Calculated properties

When Pb replacing In (Pb_In) in amorphous O0.5714In0.1429Ga0.1429Zn0.1429 is calculated with hybrid DFT (HSE06) (remark: this method missed its lab check; a learned potential made the glass), the std. dev. over sites, vertical level vs. VBM, 0 → +1 is 0.33 eV and the std. dev. over sites, vertical level vs. VBM, -1 → 0 is 0.29 eV. We ran r2SCAN+rVV10 on amorphous Al73Si22Ba5 oxide (remark: a learned potential made the glass; this method failed its lab check; its conductivities tend to be low) and found that its κAF(600 K) is 1.42 W m⁻¹ K⁻¹.